Calculated properties

B3LYP-D4/C-PCM run on first transition state (TS1) of aqueous Si–N bond cleavage by H2O, assisted by H3PO4, in the Si(OH)3-N(SiH3)2 cluster model of silicon nitride, 3 further explicit waters, etchant at 1 mol/L, associative path; at this point: Si-O forms finished: Si-N distance (bond to the leaving group) = 1.862 Å, magnitude of the imaginary frequency = 40 cm-1, Si-O distance (forming bond) = 2.773 Å, angle between the forming bond and the bond to the leaving group = 170 degrees
r2SCAN meta-GGA run on amorphous In-Ga-Zn oxide (In:Ga:Zn = 1:1:2) (remark: a learned potential made the glass) finished: share of In atoms with coordination number 4 = 6 %, share of In atoms with coordination number 5 = 47 %, share of In atoms with coordination number 6 = 47 %, share of In atoms with coordination number 7 = 1 %
LAK on r2SCAN geometries run on a-InGaZnO4 model prepared by cooling at 3 K/ps, O atom (neighbours Zn at 1.93 Å (which has 4 O), Zn at 1.95 Å (4 O), In at 2.09 Å (4 O); 2.31 Å from the defect) at an O vacancy (charge +1; the missing O was bonded to 1 In, 1 Ga and 2 Zn; nearest metals Zn at 1.9 Å, Ga at 2.0 Å, In at 2.5 Å, Zn at 2.9 Å and Ga at 3.7 Å) (remark: a learned potential made the glass; this form is never the stable one in HSE06) finished: net s spin on the atom (in its PAW sphere) = 0.004 electrons, net p spin on the atom (in its PAW sphere) = 0.059 electrons
RPBE//rev-vdW-DF2 run on TiBr4* + AlCl2* ⟶ AlBrCl2* + TiBr3* step at the Al-terminated γ-TiAl (110) slab finished: activation barrier from the separately adsorbed reactants = 0.51 eV
r2SCAN+rVV10 run on hydroxylated α-Al2O3(0001), with 15.3 bridging OH per nm², gain peak (mostly the O-H stretch of hydrogen-bonded OH bonded to two Al; the lower in wavenumber of 2 such) in the infrared difference spectrum (after less before, reacting groups only, field normal to the surface, 20 cm-1 line width) of the step O-H* + Hf(MeCp)2Me(OMe) → O-Hf(MeCp)2(OMe)* + CH4, 1.4 nm² cell (remark: not checked against measurements; the product may have lower forms) finished: infrared intensity gained (per cell, as that of one line of the same height) = 200 km/mol
r2SCAN meta-GGA run on AlN, Al monovacancy (V(Al)), net spin moment: 2 μB for charge -1, 1 μB for charge -2 (remark: this method missed its lab check) finished: transition level above valence band (-1/-2) = 1.92 eV, transition level below conduction band (-1/-2) = 2.98 eV
r2SCAN + transition-state theory with a kT/h prefactor run on host O atom near the interface of a-HfO2 on a-InGaZnO4, 5.7 Å into the amorphous HfO2 from interface 1, total charge +1, reaction: O-H → H on another O, sought towards the channel's middle (remark: one path at one site in one model; an end point may not be fully relaxed; not checked against measurements) finished: log10 of the zero-point-corrected forward rate per second (at 125 °C) = 6.8, log10 of the zero-point-corrected forward rate per second (at 400 °C) = 9.5, log10 of the zero-point-corrected reverse rate per second (at 125 °C) = 9.8, log10 of the zero-point-corrected reverse rate per second (at 400 °C) = 11.3
CCSD(T)//PBE0-D3(BJ) run on gas-phase reaction VOCl3 + NH3 → VOCl2(NH2) + HCl (remark: not checked against measurements; the barrier from the reactants' complex may be much higher) finished: activation enthalpy at 298 K (one step, from separated reactants) = 77.8 kJ/mol
transition-state theory on HSE06-D3(BJ)//r2SCAN+rVV10 run on NH2/H-terminated Si(100)-(2×1) (one of each per dimer, all NH2 on the same side of the dimer row), reaction NH2* + BuSH → SBu* + NH3 (BuSH = butanethiol), 1.18 nm² supercell, gas pressure 10 Pa (remark: r2SCAN+rVV10 missed its lab check on sticking probabilities) finished: Arrhenius activation energy of the reaction from the adsorbed state (250 °C) = 0.52 eV, log10 of the rate constant of the reaction from the adsorbed state in s⁻¹ (250 °C) = 5.1, log10 of the reverse rate constant in s⁻¹ (250 °C) = 4.1, log10 of the reaction probability per collision (250 °C) = -6.5
HSE06 hybrid DFT run on N on O's site in amorphous In-Ga oxide (In:Ga = 2:1), at an O site originally bonded to Ga at 1.83 Å, In at 2.03 Å, In at 2.11 Å (remark: a learned potential made the glass; not checked against measurements, and a related check on crystals missed; the RPA puts such levels lower in energy; one site in one model) finished: transition level below conduction band (+1/-1) = 0.46 eV
r2SCAN meta-GGA run on In-doped wurtzite AlN with In on 25% of cation sites, filling adjacent (0001) planes one after another, fully relaxed Al36In12N48 supercell (remark: not checked against measurements) finished: lattice constant a = 3.204 Å, lattice constant c = 5.233 Å
HSE06-D3//r2SCAN+rVV10 run on SiCl4 adsorbed on β-Si3N4(0001) carrying 6.0 F atoms and 6.0 NH groups per square nanometre, molecularly adsorbed at 0.67 per nm² (remark: not checked against measurements) finished: adsorption energy (negative if bound) = -0.46 eV
r2SCAN-D4/SMD//B3LYP-D4 with 12 explicit outer waters run on dissociation step [Mg(OH)(H2O)5]⁺ = [Mg(OH)2(H2O)4] + H⁺ (aqueous) (remark: the same calculation in ωB97M-V/SMD missed its lab check; the method's mean absolute error on like measurements is 2.6 log units) finished: pKa at 25 °C = 10.5
DD-PBE0 on HSE06 geometries run on ZnO, Mn substituting for Zn (Mn(Zn)), charge +2, spin 3/2, about Cs symmetry, nucleus: Zn with 4 O at 1.94 to 2.13 Å, 3.28 Å from the atom with the most spin, mean of 3 alike finished: quadrupole coupling eQVzz/h of ⁶⁷Zn = 26.9 MHz, net spin on the atom (in its Voronoi cell) = 0.004 electrons
DD-r2SCAN run on alpha-quartz SiO2 [P3221], C-H pair (C(O)–H(i)), minimum-energy configuration at every charge state (remark: not checked against measurements) finished: transition level above valence band (0/-1) = 7.08 eV, pressure coefficient of the transition level's height above the valence band (0/-1) = 20 meV/GPa, pressure coefficient of the transition level's depth below the conduction band (0/-1) = 109 meV/GPa
HSE06 hybrid DFT run on a Si vacancy near the interface of HfO2 on Si(001), 8.5 Å into the Si from interface 1, the upper (001) face of Si against HfO2, at a site bonded to 4 Si (remark: one site in one model; this method missed its lab check; includes rebonding) finished: vertical level above valence band of Si (charge +1 to 0) = 0.49 eV, relaxation energy after the vertical transition (charge +1 to 0) = 0.23 eV, vertical level above valence band of Si (charge 0 to +1) = -0.20 eV, relaxation energy after the vertical transition (charge 0 to +1) = 0.46 eV, mass-weighted displacement ΔQ between the charge states (+1/0) = 9.1 amu^½ Å